DFT results

Pt migration by the interstitial mechanism in Ti5Si3 [P63/mcm] was studied in RPBE on r2SCAN geometries (remark: not checked against measurements), where its migration barrier Em (∥ [001]) equals 0.41 eV, its 3D migration barrier equals 2.69 eV and its dissolution energy of Pt at the rate-limiting saddle point (reference: bulk platinum) equals 0.64 eV.
the Al adatom on Al-terminated CsCl-type RuAl(100) (ideal cut, lowest-energy termination) was studied in PBEsol (remark: the same calculation in r2SCAN missed its lab check on pure metals' adatoms; uses lower magnetic states in which it wasn't relaxed), where its migration energy equals 0.42 eV and its Q (E_f + Em) for the stoichiometric crystal at 300 °C equals 2.45 eV.
Within HSE06, aluminum-vacancy-assisted migration of aluminum-site magnesium in wurtzite AlN (path: the lowest for long-range travel within one plane, charge -4) (remark: the pair may not be bound; not checked against measurements) is found to have a migration energy of 2.38 eV.
Within PBEsol, the Rh adatom on fcc Rh(210) (ideal cut) (remark: the same calculation in r2SCAN missed its lab check; this ideal face wouldn't be stable in equilibrium) is found to have a migration energy Em for motion along [001] of 1.50 eV and a migration barrier across [001] of 1.50 eV.
Interstitial Si in PdSi [Pnma] was studied in r²SCAN (remark: this method missed its lab check on diffusion in compounds; its lowest form is Si on Pd's site plus Pd interstitial), where its b-axis migration barrier equals 0.83 eV, its activation energy Q for diffusion ∥ b, defect formation energy plus migration barrier, stoichiometric compound at 300 °C equals 3.31 eV, its migration barrier along the b axis relative to the lowest metastable state on the path equals 0.16 eV, its activation energy for migration along [001] equals 0.83 eV, its Ea of diffusion along [001], formation energy included, stoichiometric material at 300 °C equals 3.31 eV and its migration barrier along the c axis relative to the lowest metastable state on the path equals 0.16 eV.
Within r²SCAN, ruthenium diffusing by the vacancy mechanism in niobium nitride Nb4N3 [No. 139] (occupying the Nb lattice site, associated with a missing Nb atom) (remark: not checked against measurements; activation energies built on it missed their lab check) is found to have an Em in the (001) plane of 3.25 eV, an upper limit on the migration energy for diffusion in all three dimensions of 3.87 eV and a highest saddle-point energy for solute jumps, relative to the most stable solute–vacancy pair of 2.56 eV.
Within PBEsol, arsenic hopping between interstitial positions in 3C-SiC [No. 216] (path: the lowest for long-range travel, charge +1) (remark: a change of spin could lower the barrier; not checked against measurements) is found to have a migration energy of 2.67 eV.
Within r²SCAN, Fe migration by the vacancy mechanism in Mo [Im-3m] (on Mo's site, paired with a vacancy of Mo) (remark: not checked against measurements) is found to have a 3D migration barrier of 1.31 eV, a highest saddle-point energy for solute jumps, relative to the most stable solute–vacancy pair of 0.88 eV and a solute–vacancy binding energy (positive = attractive) of 0.07 eV.